Computed values

compound	case	functional	remark	result
InAlP2 (P-4m2) with Sn on 6.25% of the In sites (6.8×10²⁰ cm⁻³)	ordered alloy, periodic array of neutral dopants, at the undoped r2SCAN lattice, no spin-orbit coupling	TASK on r2SCAN geometries	not checked against measurements; its carriers are neither clearly free nor bound	change in VBM energy due to doping, with the host atom cores as reference -0.027 eV; band-unfolding weight of the VBM state 99 %; proportion of the VBM wavefunction residing on Sn 0.6 %; minority-spin VBM minus majority-spin VBM 0.015 eV; shift of the conduction band minimum on doping, referenced to the host atomic cores -0.065 eV; Bloch spectral weight of the CB edge 98 %
clean Si(111)-2×2 with adatoms	band of the antisymmetric As-H stretch of AsH2 bonded to Si (one mode per cell) at the reacting site after the step AsH3(g) → AsH2* + H* (at an adatom and the nearest rest atom (bare Si and bare Si)), 1.5 nm² cell	DFT-PBEsol	not checked against measurements; the product may have lower forms; rough, from few k-points	in-plane IR intensity per cell (x + y) 42 km/mol
α-cristobalite SiO2(101) slab bearing 4.9 single silanols (≡Si-OH) per square nanometer of surface	band of the bend of OH bonded to Si (mixed with the Si-O stretch of OH bonded to Si; motion of the slab's own bonds; the 3rd highest in wavenumber of 3 such; 2 modes per cell) at the reacting site before the step Hf-O-H* + TiCl4 → Hf-O-TiCl3* + HCl (earlier: HfCl4 binds at O-H and loses Cl as HCl, then H2O replaces the grafted group's Cl with OH, releasing HCl (three times)), 1.6 nm² supercell	r2SCAN+rVV10	not checked against measurements	IIR per cell (E ⊥ surface) 78 km/mol
alpha-AlF3(11-20)	reaction Al* + 3 F* + Zn(C2H5)2(g) → Al vacancy + AlF2(C2H5)(g) + ZnF(C2H5)(g) at a top Al atom (originally bonded to 5 F), surface unit cell of 1.39 nm²	ωB97M-V//r2SCAN+rVV10	r2SCAN+rVV10 missed its lab check on which materials etch	overall reaction energy per removed atom 4.59 eV